Calculated properties

Task: estimate the DFT-PBEsol result for a neutral native Si interstitial (Si_i) in GeSi7 [Pmn2_1] (supercell of 32 atoms, under silicon-rich conditions).
Answer: formation energy 3.13 eV

Task: estimate the PET-OMat-S (machine-learned potential) result for neutral Ni on the In site (Ni_In) (site 1 of 2) in NiIn2Te4 [I-4] (pure-element reservoirs, 35-atom supercell).
Answer: formation energy 0.80 eV

Task: estimate the r2SCAN+SOC result for a neutral Zn vacancy (V_Zn) in WPt6Zn [P4/mmm] (pure-element reservoirs, 32-atom supercell).
Answer: formation energy 1.78 eV

Q: What does optB88-vdW give for a neutral Br vacancy (V_Br) in Li2HfBr6 [P-31m] (pure-element reservoirs, 27-atom supercell) (remark: doubtful: it includes the strain energy of another functional's geometry)?
A: The formation energy is 4.25 eV.